Computed values

Within r2SCAN+rVV10, ZnGa2Se4 (zinc gallium selenide) (C2, #5) is found to have a G of 28 GPa and a Young's modulus of 71 GPa.